First-principles data

Compound; Symmetry; Case; Method; Remark; Result
gaseous TiCpH3; -; name: (cyclopentadienyl)trihydridotitanium; ωB97X-D3(BJ); -; maximum bond angle θ(H-Ti-H) 111 °
gas-phase dissociative electron attachment e⁻ + ZnH(SMe) → ZnH + SMe⁻; -; -; ωB97M-V//ωB97X-D3(BJ); not checked against measurements; thermodynamic threshold energy at 0 K 1.56 eV
reaction CH4* → CH3* + H* on Al-terminated RuAl(100) precovered with 5.6 CH3 per nm²; -; in-plane cell area 1.07 nm²; optB88-vdW//rev-vdW-DF2; "not checked against measurements; the layer rearranges into a higher form than its reference, and a lower one may exist"; ΔE_rxn (species adsorbed separately) 0.44 eV
non-crystalline Si3N4 with 4.3 surface NH2 and 4.3 surface NH per square nanometer; -; "reaction N-H* + HfCp(NMe2)3 → N-Hf(C5H5)(NMe2)2* + HNMe2 (HfCp(NMe2)3 = (cyclopentadienyl)tris(dimethylamido)hafnium) at a full inhibitor layer of acetylacetone (enol) (bound by Hacac + NH2* → C5H7O2* + NH3; 3.4 per nm²), less one molecule per cell,, A = 1.16 nm² per cell"; r2SCAN+rVV10; "not checked against measurements; its edge-sharing tetrahedra may be unusually reactive; one patch of a glass that a learned potential made; the slab has a lower form"; reaction energy between isolated reactants and isolated products 0.65 eV
SiMe3Cl adsorbed on bare cubic TaN(100), distorted; -; coverage 0.65 per nm², reacted: split into SiC3H9 (on Ta) and Cl (on Ta), 1 Si-Cl bond opened; rev-vdW-DF2; "the same calculation in r2SCAN+rVV10 missed its lab check; the thin slab distorts; the surface is metastable, as it has a lower form; other products may be lower"; reaction energy for chemisorption from the gas, with reaction at the surface (negative = exothermic) -1.86 eV
the sublimation Ag2(C10H19N2)2(s) → Ag2(C10H19N2)2(g) (C10H19N2 has SMILES CC(C)(C)N=C1CCC(C)(C)[N-]1); -; molecular crystal, space group P21/c, 2 formula units per primitive cell; PBE0-D4//rev-vdW-DF2; the same calculation in rev-vdW-DF2 missed its lab check on differences between like compounds; "electronic sublimation energy (no vibrational corrections) 141.2 kJ mol⁻¹; enthalpy of sublimation at 298 K, estimated as the static sublimation energy minus 2RT 136.3 kJ mol⁻¹; DFT-D4 dispersion term in the electronic sublimation energy 161.1 kJ mol⁻¹"
hydroxylated α-cristobalite SiO2(101) (single silanols, 4.9 OH/nm²); -; "Cl atom (in Cl3HOW; bonded to W; one of 2 alike) of the adsorbed product of the step O-WCl4* + H2O → O-WCl3(OH)* + HCl (earlier: WCl5 binds at O-H and loses Cl as HCl), adsorbed at an areal density of 0.61/nm²"; r2SCAN+rVV10; the product may have lower forms; "bond distance R(Cl–W) 2.26 Å; height h above the top non-H atom of the adsorbate-free slab 2.6 Å"
rutile-structured TiO2; -; (101) film clamped to the lattice of SnO2, space group Pc, the ideal rutile cell's axes; r2SCAN+rVV10; "not checked against measurements; the cell is polar, so this may be a frozen ferroelectric's response; undoped rutile TiO2 comes out much too soft"; ionic polarization calculated from formal charges 32.6 μC/cm2
the reaction CH2C(CH2)NC* → CH2CCH2* + CN* on Ni/Si-terminated NiSi(111); -; -; RPBE//rev-vdW-DF2; -; intrinsic activation energy of the surface step, from the adsorbed reactant 0.65 eV
step in which adsorbed AlCl2 and adsorbed CuCl react to give adsorbed AlCl3 and adsorbed Cu on Al-terminated θ-CuAl2(001); -; -; harmonic transition-state theory on r2SCAN+rVV10//rev-vdW-DF2; the same calculation in rev-vdW-DF2 missed its lab check on barriers; "log10 of the site-normalized forward rate constant in s⁻¹ at unit coverages, 200 °C 8.9; log10 of the site-normalized forward rate constant in s⁻¹ at unit coverages, 300 °C 9.5; log10 of the site-normalized forward rate constant in s⁻¹ at unit coverages, 400 °C 10.0"
isolated O⁰–Bi⁰ atom pair; -; b = 0 trajectory on the lowest electronic state found, as a function of relative translational energy; scalar-relativistic ωB97M-V; not checked against measurements; "turning-point distance for a collision energy of 300 eV 0.731 Å; turning-point distance for a collision energy of 1000 eV 0.511 Å; turning-point distance for a collision energy of 3000 eV 0.343 Å"
hydrolysis of the Si-Si bond in Si(OH)3-SiH3 (a cluster model of silicon) in aqueous solution; -; no further explicit waters, etchant at 1 mol/L, direct path with no adduct; r2SCAN-D4/SMD//B3LYP-D4; "this method missed its lab check; the change with temperature is unreliable"; "log10 of the pseudo-first-order Eyring rate constant per bond in s⁻¹ at 80 °C in pure water -9.4; log10 of the pseudo-first-order Eyring rate constant per bond in s⁻¹ at 160 °C in pure water -6.0"
clean (-111)-oriented slab of monoclinic HfO2; -; top Hf atom (originally bonded to 6 O) carrying 3 SCH3 (the surface has 3 H on its O atoms), surface area of 1.31 nm² per cell; r2SCAN+rVV10; a state may be metastable; "atomic charge of Hf from Bader analysis 2.56 e; total Bader charge on the ligands -1.77 e; outward displacement of the Hf atom 0.14 Å; shortest Hf–surface bond length 2.03 Å; number of remaining Hf–surface bonds 4"
magnesium- and hafnium-codoped wurtzite AlN, with 25% and 25% of cation sites occupied, respectively; -; single-domain, fully relaxed Al24Mg12Hf12N48 supercell, one special quasi-random structure; r²SCAN; not checked against measurements; "C11 275 GPa; C12 134 GPa; C13 125 GPa; C33 160 GPa; C44 98 GPa"
(001)-oriented SrRuO3/P4mm-PbTiO3/SrRuO3 heterostructure with SrO-terminated electrodes under short-circuit boundary conditions; -; 9 cation planes thick, ending in TiO2, cubic perovskite SrRuO3 strained to fit the film, abrupt single-domain model, polarity named as it started; r2SCAN+rVV10; "not checked against measurements; the film is so thin that its interfaces distort its middle; the film lost most of its polarization as it relaxed; sensitive to spin"; internal electric field along the film normal (positive along the polarization) -0.2 MV/cm
the gas-phase ion-pair formation e⁻ + triazole → C2H2N3⁺ (SMILES C1=NC=N[N]1) + H⁻ + e⁻; -; parent molecule: 1,2,4-triazole; r2SCAN-D4//ωB97X-D3(BJ); "not checked against measurements; a ground state's spin is unsure"; thermodynamic threshold energy at 0 K 13.90 eV
gas-phase reaction WOCl4(AsH3) → WOCl4 + AsH3; -; -; r2SCAN-D4//PBE0-D3(BJ); this method missed its lab check; bond dissociation enthalpy at 298 K 26.2 kJ mol⁻¹
Ir3MgSi7; R-3c; relaxed using the r2SCAN functional; r2SCAN + Boltzmann transport with a constant mean free path; this method missed its lab check; "ordinary RH at 295 K (H ∥ a, low-field limit, negative if electron-like) 6.52 ×10⁻¹⁰ m³/C; normal Hall coefficient at 295 K in a weak magnetic field parallel to c (negative for n-type conduction) 9.33 ×10⁻¹⁰ m³/C; ordinary RH at 295 K (low-field limit, directional average, negative if electron-like) 7.46 ×10⁻¹⁰ m³/C"
polar orthorhombic (Pca21) ZrO2 with Sr on 3.12% of the cation sites and compensating vacancies on 1.56% of the O sites; -; (001) film at -1% biaxial strain, one quasi-random Zr31SrO63 cell, uniform polarization reversal through the tetragonal structure; HSE06 on r2SCAN+rVV10 geometries; not checked against measurements; ΔEsw (switching barrier) 37.0 meV per formula unit
one Na atom adsorbed on 6% biaxially tensile-strained free-standing pristine monolayer 1H-MoS2; -; -; HSE06+rVV10 on r2SCAN+rVV10 geometries; the same calculation in r2SCAN+rVV10 missed its lab check; "binding strength at the deepest site, measured from the isolated atom (positive if bound) 2.55 eV; energy of the transition state for crossing the sheet, with the free atom as zero 1.27 eV"
W(001)/orthorhombic Hf0.5Zr0.5O2/W(001) stack with 6.0 extra O atoms per nm²; -; "added F atom (bonded to 2 Hf at 2.23 to 2.45 Å and 1 W at 2.31 Å; 1.9 Å into the orthorhombic Hf0.5Zr0.5O2 from the electrode's outer plane that the polarization points away from) at F on O's site (1.9 Å into the orthorhombic Hf0.5Zr0.5O2 from the electrode's outer plane that the polarization points away from) in a stack"; r²SCAN; "one small model of the interface; the stack has a lower, rebuilt form"; "q_Bader(F) in the ground state -0.82 e; electron accumulation on the atom upon its core ionization, counted over bands within approx. 1 eV of the Fermi level 0.00"
polar o-HfO2 co-doped on the cation sublattice with Sc (9.38%) and P (9.38%); -; zero external stress, random alloy modelled by one Hf26Sc3P3O64 SQS; r²SCAN; not checked against measurements; "a-axis lattice constant 5.292 Å; lattice parameter b 5.018 Å; c-axis lattice constant 5.072 Å"
GaN (gallium mononitride); -; Al-vacancy pair (Al_Ga–v_Ga), charge -2, spin 1/2, about C1 symmetry, nucleus: N with 4 Ga at 1.94 to 1.96 Å, 2.97 Å from the atom with the most spin; HSE06; -; "a_iso(¹⁴N) 4.90 MHz; ¹⁴N anisotropic hyperfine constant b (A∥ = a + 2b) 2.03 MHz; ¹⁴N nuclear quadrupole coupling constant -0.05 MHz; atomic spin population (Voronoi partitioning) 0.035 electrons; atomic s spin population ρs (PAW sphere) 0.002 electrons; p contribution to the site's PAW-sphere spin magnetisation 0.026 electrons"
MoO2(NH2)Br2 adsorbate on the mixed molybdenum/nitrogen termination of beta-Mo2N(001); -; -; rev-vdW-DF2; this method missed its lab check; reaction energy of formation from solid molybdenum and the gases HBr, NH3, H2O and H2 -6.53 eV
amorphous phase of In-Ga-Zn-O with 1:3:2 cation stoichiometry; -; "O atom (bonded to 2 Ga and 1 Zn; 2.95 Å from the defect) at an O vacancy holding two H (charge 0; as two H on metals; the missing O was bonded to 2 Ga and 1 Zn; nearest metals Ga at 1.9 Å, Ga at 2.0 Å, Zn at 2.2 Å, Ga at 3.1 Å and Ga at 3.2 Å)"; LAK on r2SCAN geometries; "such values missed their lab check; a learned potential made the glass"; ¹⁷O C_Q 4.49 MHz
isolated Kr⁰–I⁰ atom pair; -; lowest potential curve found, separated-atom asymptote set to zero; scalar-relativistic Hartree-Fock; not checked against measurements; "potential energy of interaction with the atoms 0.7 Å apart 974.9 eV; potential energy of interaction with the atoms 0.8 Å apart 596.5 eV; potential energy of interaction with the atoms 0.9 Å apart 378.0 eV; potential energy of interaction with the atoms 1 Å apart 250.8 eV; potential energy of interaction with the atoms 1.1 Å apart 172.4 eV; potential energy of interaction with the atoms 1.2 Å apart 120.6 eV"
AsH3⁺ + InCl2 + 2e⁻ fragmentation channel of gas-phase InCl2(AsH3) under electron impact; -; -; B2GP-PLYP-D3(BJ)//ωB97X-D3(BJ); not checked against measurements; thermodynamic threshold energy at 0 K 10.07 eV
third transition state in the aqueous cleavage of the Si-N bond of Si(NHSiH3)3-NH2 (a cluster model of silicon nitride) by OH⁻ with N(CH3)4⁺; -; "3 further explicit waters, etchant at 1 mol/L, its parts already together, associative path; at this point: Si-N breaks"; ωB97M-V/SMD//B3LYP-D4; -; "Si–N(leaving group) Wiberg bond index 0.21; IAO atomic charge at the Si centre 1.72 e; q_IAO(leaving N) -0.80 e"
bond scission of adsorbed CH3CCCCH that gives CH2CCCCH* and H* on molybdenum (110); -; -; rev-vdW-DF2; not checked against measurements; ΔE_rxn (species adsorbed separately) 0.05 eV
w-Al0.75Sc0.25N:Y with Y at 16.7% of cation sites; -; (0001)-oriented film at +1% biaxial strain, single Al28Sc12Y8N48 special quasirandom structure; r2SCAN+rVV10; this method missed its lab check; thickness-mode electromechanical coupling coefficient kt² 24.5 %
a-Al2O3 with a surface OH coverage of 7.2 per nm²; -; "reaction [C5H7O2]* + Ru(EtCp)2 → EtCp* + [C5H7O2]Ru(EtCp)* (Ru(EtCp)2 = bis(ethylcyclopentadienyl)ruthenium) at a full inhibitor layer of acetylacetone (enol) (bound by Hacac + OH* → C5H7O2* + H2O; 3.6 per nm²), A = 1.11 nm², P = 10 Pa"; transition-state theory on ωB97M-V//r2SCAN+rVV10; "not checked against measurements; a surface atom is drawn up, over an unknown barrier; crowded by its periodic images; from a constrained structure, not a true saddle; one patch of a glass that a learned potential made; the final products' energy is unknown; the slab has a lower form; with estimated vibrations"; "log10(r_net / s⁻¹) per site at 150 °C, competing reactions neglected -46.4; log10(r_net / s⁻¹) per site at 250 °C, competing reactions neglected -38.0; log10(r_net / s⁻¹) per site at 350 °C, competing reactions neglected -32.3"
gaseous SiF3(NHMe); -; name: trifluoro(methylamino)silane; ωB97M-V//ωB97X-D3(BJ); "not checked against measurements; the ion is at best metastable"; first VDE of the corresponding monoanion 1.64 eV